LiCe$_{2}$N$_{3}$ (Immm)
functional: r2SCAN
CBM effective mass: 15.00 m0

WCrB (Pnma)
functional: r2SCAN
ε$_{1}$ at 633 nm: 1.7
imaginary part of the relative permittivity at 633 nm: 21

RbMgAlS$_{3}$ (Cmcm)
functional: r2SCAN
mean Bader charge on rubidium atoms: 0.84 e
mean Bader charge on magnesium atoms: 1.71 e
mean Bader charge on aluminum atoms: 2.34 e
mean Bader charge on sulfur atoms: -1.63 e

C$_{19}$H$_{13}$ClO$_{2}$ (P2$_{1}$)
functional: HSE06
calculated bandgap energy: 3.43 eV

SrVOF5 (Pbcm)
functional: r2SCAN
hole eff. mass (b direction): 19 m0
hole effective mass along the c axis: 24 m0
m$_{h}$* (∥ a): 27 m0

KLiMn2Si4O12 (C2/m)
functional: r2SCAN+U shifted to the HSE06 gap
zero-frequency electronic refractive index: 1.69
ε$_{∞}$: 2.85
n at 589 nm: 1.71
static electronic birefringence: 0.132
birefringence at 589 nm: 0.148
V-number: 43
observed: refractive index = 1.636 (norrishite 1M, single crystal, at 589 nm, least principal value)

MgNi$_{2}$Ge (Cmcm)
functional: r2SCAN
unsigned quadrupole coupling constant (QCC) of Ni: 5.21 MHz
highest ν$_{NQR}$(Ni): 2.69 MHz
principal component of the electric field gradient at the germanium site: -7.20 ×10²¹ V/m²
Ge quadrupolar asymmetry parameter η$_{Q}$: 0.71
unsigned quadrupole coupling constant (QCC) of Ge: 34.1 MHz
highest ν$_{NQR}$(Ge): 5.45 MHz

KNb4O6 (P4/mmm)
functional: r2SCAN
reflectivity (450 nm): 39 %
reflectivity (550 nm): 41 %
reflectivity (633 nm): 42 %
reflectivity (650 nm): 41 %

Pd$_{4}$Pt$_{2}$Bi (C2/m)
functional: r2SCAN
incompressibility: 176 GPa

BaSrCaMgSi2O8 (P3m1)
functional: r2SCAN
atomic volume: 12.8 Å3/atom

CsCo(SO$_{4}$)$_{2}$ (P-1)
functional: r2SCAN+U
electron density-of-states effective mass: 21 m0
conduction-band effective DOS at room temperature: 2.5e+21 cm^-3
spacing of the two lowest conduction bands in the spin channel of the CBM: 0.16 eV
valence-band hole effective mass: 9.6 m0
density of states effective mass of holes: 13 m0
VB effective density of states at room temperature: 1.2e+21 cm^-3

Sr$_{8}$Ni (Fm-3m)
functional: r2SCAN
local magnetic moment on Ni: 0.17 μB